Computed values

derived from Eliashberg theory (on r²SCAN's linear response, with PBEsol's spin-orbit correction) gives HfNbV3Mo [R3m] (spin-orbit: if heavy) a Bc(0 K) of 132 mT.

derived from Eliashberg theory (on r²SCAN's linear response, with PBEsol's spin-orbit correction) predicts that Hf2Nb3Cu2 [I4/mmm, tetragonal] (spin-orbit: if heavy) has a Bc(0 K) of 101 mT.